MoSSe (No. 164) by vdW-DF-cx (remark: doubtful: it includes the strain energy of another functional's geometry) => energy of formation -0.88 eV per atom
CuSbCl4 (No. 10) by r²SCAN+D3(BJ)-ATM+SOC (remark: doubtful: it includes the strain energy of another functional's geometry) => energy of formation -0.78 eV per atom
FeBiO3 (No. 160) by GGA-PBE => energy of formation -1.21 eV per atom
Sb2Fe2Al2O9 (No. 55) by PBE+U => energy of formation -2.29 eV per atom
cubic perovskite LaScO3 (Pm-3m) by GGA-PBEsol => energy of formation -3.44 eV per atom
Al4Ni2CoRu (No. 166) by r2SCAN meta-GGA (remark: doubtful: it includes the strain energy of another functional's geometry) => energy of formation -0.69 eV per atom
MnKAs (No. 129) by r2SCAN meta-GGA (remark: doubtful: it includes the strain energy of another functional's geometry) => energy of formation -0.67 eV per atom
bixbyite In2O3 by r2SCAN meta-GGA => energy of formation -1.85 eV per atom [observed: formation enthalpy -222.47 kcal/mol (298 K)]
Zn2Cd3MgO6 (No. 156) by WC => energy of formation -1.54 eV per atom
InAl3O6 (Cm) by GGA-PBE => energy of formation -2.60 eV per atom
Mn3NiTe4 (No. 12) by MACE-MPA-0 (machine-learned potential) => energy of formation -0.14 eV per atom
GeSiC2 (No. 186) by PET-OMat-S+D3(BJ) (machine-learned potential) => energy of formation 0.03 eV per atom
Rh4Co3SrO12 (No. 204) by PBE+U => energy of formation -1.46 eV per atom
PtCuIrRu (No. 99) by GGA-PBE => energy of formation -0.04 eV per atom
MnZrC (No. 119) by PET-OMat-S (machine-learned potential) => energy of formation -0.15 eV per atom
ScLuO2Br2 (No. 99) by optB88-vdW => energy of formation -3.21 eV per atom
BiSn (No. 64) by GGA-PBE => energy of formation 0.05 eV per atom
TiZr2Se6 (No. 164) by r2SCAN meta-GGA (remark: doubtful: it includes the strain energy of another functional's geometry) => energy of formation -1.46 eV per atom
Ga3InSe4 (No. 156) by PBE+D3(BJ) => energy of formation -0.52 eV per atom
CrBC (No. 166) by vdW-DF-cx => energy of formation 0.28 eV per atom
NbZr2TiSi4 (No. 25) by GGA-PBEsol => energy of formation -0.59 eV per atom
PtPdGeSi (Pmn21) by GGA-PBEsol (remark: doubtful: it includes the strain energy of another functional's geometry) => energy of formation -0.58 eV per atom
GeCoSi (No. 216) by SevenNet-0 (machine-learned potential) => energy of formation -0.31 eV per atom
TiHf3O8 (No. 115) by GGA-PBEsol => energy of formation -3.46 eV per atom